Calculated properties

According to LDA, Nb₂Mn (0001) (P3̄m1) (14.2 Å thin film) (remark: doubtful: it includes the strain energy of another functional's geometry) has a surface energy of 2.66 J/m². At the r²SCAN level, the (010) surface of Ge2BiSbTe5 (Cm) (6.1 Å film) shows a surface energy of 0.10 J/m². At the CHGNet 0.3.0 (machine-learned potential) level, the (11-20) surface of CaCd2As2 (P-3m1) (6.7 Å film) shows a surface energy of 0.30 J/m². At the PBEsol level, the (001) surface of FeSe2 (Pa-3) (11.4 Å film) (remark: doubtful) shows a surface energy of 1.11 J/m². At the r²SCAN level, the (112̄0) surface of sodium ferrite (NaFeO₂) (R3̄m) (5.7 Å thin film) (remark: doubtful: it includes the strain energy of another functional's geometry) shows a surface energy of 1.01 J/m². According to PET-MAD-S 1.6 (machine-learned potential), the (100) surface of WP2 (C2/m) (11.1 Å film) has a surface energy of 1.58 J/m². According to LDA, the (100) surface of rammelsbergite (nickel diarsenide) (Pnnm) (11.7 Å thin film) has a surface energy of 1.62 J/m². At the PBE level, InB₂Sb₃ (100) (Imm2) (3.9 Å thin film) shows a surface energy of 0.44 J/m². At the revPBE level, the (100) surface of TiNiSi2 (Pmn21) (7.6 Å film) (remark: doubtful: it includes the strain energy of another functional's geometry) shows a surface energy of 1.19 J/m². According to PET-MAD-S 1.6 (machine-learned potential), face-centered cubic rhodium metal (111) (4.4 Å thin film) has a surface energy of 2.44 J/m². According to PBEsol, MgLu (112̄0) (P6̄m2) (8.2 Å thin film) has a surface energy of 0.99 J/m². According to PBEsol, C40 chromium disilicide (0001) (P6₂22) (8.4 Å thin film) has a surface energy of 2.15 J/m². According to MACE-MPA-0 (machine-learned potential), the (100) surface of ramsdellite MnO2 (Pnma) (9.0 Å film) (remark: not the ground state) has a surface energy of 0.86 J/m². According to PET-OMat-S (machine-learned potential), ordered Al₀.₅In₀.₂₅Ga₀.₂₅Te₀.₇₅Se₀.₂₅ (010) (Immm) (11.7 Å thin film) has a surface energy of 0.12 J/m². At the PBEsol level, ordered Sc₀.₆In₀.₂Al₀.₂N (010) (Cm) (4.5 Å thin film) shows a surface energy of 1.09 J/m². At the LDA level, MnCu₂ (0001) (P3̄m1) (6.2 Å thin film) (remark: doubtful) shows a surface energy of 2.10 J/m². At the PBEsol level, corundum vanadium(III) oxide (0001) (9.5 Å thin film) shows a surface energy of 1.89 J/m². At the LDA level, the (112̄0) surface of caesium oxide (Cs₂O) (R3̄m) (8.5 Å thin film) shows a surface energy of 0.39 J/m². At the revPBE level, ordered Sn₀.₅Ge₀.₅Te (110) (P4/mmm) (15.3 Å thin film) (remark: doubtful: it includes the strain energy of another functional's geometry) shows a surface energy of 0.05 J/m². According to r²SCAN, c-boron arsenide (110) (8.4 Å thin film) has a surface energy of 1.60 J/m². According to PBEsol, Al₂GaP₂As (112̄0) (P3m1) (3.9 Å thin film) has a surface energy of 0.71 J/m². At the MACE-MPA-0 (machine-learned potential) level, MoPt2-type VNi₂ (001) (3.8 Å thin film) shows a surface energy of 2.54 J/m². At the PBEsol level, the (100) surface of LaCuOTe (P4/nmm) (6.2 Å film) shows a surface energy of 0.69 J/m². At the PBE level, ordered Mg₀.₂Zn₀.₈S₀.₂Se₀.₈ (112̄0) (R3m) (4.0 Å thin film) shows a surface energy of 0.25 J/m².